Calculated properties

compound	space group	system	method	remark	result
GeO₄Sn	P2₁	-	PBE	-	mass density 4.120 g/cm³; ⟨dNN⟩ 1.837 Å; unit-cell edge length c 7.987 Å; ∠(a, c) of the conventional cell 90.14 deg; average distance from Sn to its 4 nearest neighbors 1.978 Å
BaO₆SnSrZr	I4̄	-	r2SCAN	-	volume 14.1 Å^3/atom
FeSe₄Ta	Cm	freestanding sheet, N = 4 layers	LDA	doubtful	electron work function 4.98 eV
spinel CdGa2O4	Fd-3m	neutral O vacancy, 28-atom cell, from the pure elements	MACE-MPA-0 (machine-learned potential)	-	formation energy E_f 4.13 eV
orthorhombic GeNi (001)	-	slab thickness = 11.5 Å	BLYP	-	DOS within ~0.2 eV of EF 0.475 states/eV per atom
antifluorite Li2Se	Fm-3m	-	PBEsol+D3(BJ)	-	computed Eg (direct) 3.617 eV
MoS₂Te₂W	Pm	-	r2SCAN+rVV10	-	DOS within ~0.4 eV of EF 0.276 states/eV per atom
Cl₈HfTi	P2	Ti-site Zr, 1 in every 4 substituted	LDA	doubtful: it includes the strain energy of another functional's geometry	energy of substitution -1.02 eV